DFT results

Q: What does r2SCAN give for a neutral vacancy on the scandium sublattice (site 1 of 3) in AlSc7N8 (Cmmm, orthorhombic) (32-atom cell, from the pure elements) (remark: doubtful: it includes the strain energy of another functional's geometry)?
A: The defect formation enthalpy ΔHf is 10.0 eV.

Task: estimate the PBEsol result for a neutral vacancy on the carbon sublattice in calcite calcium carbonate (40-atom cell, from the pure elements).
Answer: defect formation enthalpy ΔHf 6.6 eV

Task: estimate the optB88-vdW result for a neutral vacancy on the gallium sublattice (site 2 of 4) in Ga4TeSeS2 (P3m1, trigonal) (32-atom cell, from the pure elements) (remark: doubtful: it includes the strain energy of another functional's geometry).
Answer: defect formation enthalpy ΔHf 2.6 eV

Task: estimate the LDA result for a neutral vacancy on the indium sublattice in InCuGeSe4 (I-4, tetragonal) (35-atom cell, from the pure elements) (remark: doubtful: it includes the strain energy of another functional's geometry).
Answer: defect formation enthalpy ΔHf 3.6 eV

Task: estimate the SCAN result for a neutral vacancy on the germanium sublattice in GST124 (R-3m, rhombohedral) (28-atom cell, from the pure elements) (remark: doubtful: it includes the strain energy of another functional's geometry).
Answer: defect formation enthalpy ΔHf 0.8 eV

Task: estimate the LDA result for a neutral Zr-on-Sn antisite in Zr6AlSn (Pm-3) (32-atom cell, from the pure elements) (remark: doubtful: it includes the strain energy of another functional's geometry).
Answer: defect formation enthalpy ΔHf 1.4 eV

Q: What does SCAN give for a neutral vacancy on the antimony sublattice (site 3 of 3) in a sheet of BiSb3Te6 (20-atom cell, from the pure elements) (remark: doubtful: it includes the strain energy of another functional's geometry)?
A: The defect formation enthalpy ΔHf is 1.7 eV.

Task: estimate the rev-vdW-DF2 result for a neutral N interstitial in HfZr4N5 (I4/m) (30-atom cell, from the pure elements) (remark: doubtful: it includes the strain energy of another functional's geometry).
Answer: defect formation enthalpy ΔHf 2.5 eV

Task: estimate the LAK result for a neutral S-on-Se antisite (site 1 of 2) in GeSSe (P3m1) (24-atom cell, from the pure elements) (remark: doubtful: it includes the strain energy of another functional's geometry).
Answer: defect formation enthalpy ΔHf -0.5 eV

Task: estimate the SevenNet-0 (machine-learned potential) result for a neutral vacancy on the tellurium sublattice (next to 3 Sb and 3 Sn) in a sheet of BiSnSbTe4 (28-atom cell, from the pure elements).
Answer: defect formation enthalpy ΔHf 1.2 eV

Task: estimate the MACE-MPA-0 (machine-learned potential) result for a neutral vacancy on the hafnium sublattice (site 1 of 2) in Hf3SrBa2O9 (P2/m, monoclinic) (30-atom cell, from the pure elements).
Answer: defect formation enthalpy ΔHf 16.7 eV

Task: estimate the PBE result for a neutral vacancy on the titanium sublattice (site 1 of 2) in Ti3PbO8 (Cmmm, orthorhombic) (24-atom cell, from the pure elements) (remark: doubtful: it includes the strain energy of another functional's geometry).
Answer: defect formation enthalpy ΔHf 14.8 eV

Q: What does PBE give for a neutral vacancy on the nitrogen sublattice in titanium nitride (32-atom cell, N-rich)?
A: The defect formation enthalpy ΔHf is 2.6 eV.

Q: What does r2SCAN give for a neutral Sb-on-As antisite in GaAl2AsSb2 (Cm) (30-atom cell, from the pure elements)?
A: The defect formation enthalpy ΔHf is 0.6 eV.

Task: estimate the PET-OMat-S (machine-learned potential) result for a neutral vacancy on the molybdenum sublattice (next to 5 Se and 1 Te) in Mo2W2Se7Te (Pm, monoclinic) (24-atom cell, from the pure elements) (remark: doubtful: it includes the strain energy of another functional's geometry).
Answer: defect formation enthalpy ΔHf 4.2 eV

Task: estimate the PET-OMat-S (machine-learned potential) result for neutral indium on the bismuth site in bismuth indate (R32, rhombohedral) (30-atom cell, from the pure elements).
Answer: defect formation enthalpy ΔHf -1.0 eV